r²SCAN with HSE06 band edges run on AuMo on amorphous Al2O3 (remark: a learned potential made the glass; doubtful) finished: hole barrier height = 3.907 eV
r²SCAN+rVV10 with HSE06 band edges run on R-3m Ba2NF(10-14)/Pm-3m strontium titanate (100) finished: VBO (Ba2NF relative to SrTiO3) = 1.67 eV, CBO (Ba2NF relative to SrTiO3) = 0.17 eV
r²SCAN+rVV10 run on P63mc gallium nitride (10-10)/Pnma distrontium silicide (100) finished: work of separation W_sep = 1.58 J/m², shortest distance across the interface = 2.48 angstrom, interfacial dipole shift = 1.72 eV
r²SCAN run on Al substituting for Si at the TiSi(001)/Si(111) interface, 0.49×10¹⁴ atoms/cm² (remark: a nearly equal site gives another shift; an idealized interface; this method failed its lab check) finished: change in the conduction-band Schottky barrier with dopant segregation (doped − undoped) = 0.10 eV
r²SCAN with HSE06's opening run on amorphous SiO2/largely crystalline HfO2 with an oxide layer whose cations are 50% Ce and 50% Ti (remark: a learned potential made the glass) finished: calculated band gap of the slab = 2.672 eV
r²SCAN+rVV10 run on Pm-3m Cu3Au(100)/Pmc21 InGaN2(010) [wurtzite (10-10)] (remark: this method failed a lab check: work of separation) finished: work of separation W_sep = 2.37 J/m²
r²SCAN with HSE06 band edges run on NbSi2 on AlGaN2(0001) (remark: this method failed its lab check) finished: electron barrier height = 2.05 eV, hole barrier height = 2.13 eV
r²SCAN+rVV10 run on CdSe (F-43m) finished: calculated band-gap energy with spin-orbit effects included = 0.90 eV; vs experiment: band gap = 1.7 eV (zincblende, 300 K)